DFT results

substitutional In on Si site 1 of plane 2, with 4 Si nearest neighbors, in sample 4 of an amorphous Ti0.50Si0.50 contact to Si / a tunnelling model on r2SCAN (VASP, relaxed, spin orbit: False) / log10(contact resistivity in ohm-cm²) -8.83